Crystal & Space group & Functional & Average volume per atom [Å3/atom] \\
\hline
Sb2 Sn1 Zn1 & Fdd2 & MACE-MPA-0+D3(BJ) (machine-learned potential) & 30.9 \\